{"compound": "the gas-phase ion-pair formation e⁻ + Si(tBu)F3 → SiF3⁻ + tBu⁺ + e⁻", "method": "ωB97M-V//ωB97X-D3(BJ)", "remark": "not checked against measurements", "E_th (thermochemical, 0 K) [eV]": 8.06}
{"compound": "the gas-phase dissociative ionization e⁻ + SiMe2F → SiMeF + CH3⁺ + 2 e⁻", "method": "CCSD(T)//ωB97X-D3(BJ)", "remark": "not checked against measurements", "E_th (thermochemical, 0 K) [eV]": 12.11}
{"compound": "gas-phase dissociative electron attachment e⁻ + TaCl(OEt) → Ta(OEt)⁻ + Cl", "method": "r2SCAN-D4//ωB97X-D3(BJ)", "remark": "not checked against measurements; a ground state's spin is unsure", "E_th (thermochemical, 0 K) [eV]": 5.18}
{"compound": "H⁻ + Ni channel in DEA to gaseous NiH", "method": "B2GP-PLYP-D3(BJ)//ωB97X-D3(BJ)", "remark": "not checked against measurements; the double hybrid and the other functionals disagree; spin-contaminated", "E_th (thermochemical, 0 K) [eV]": 1.43}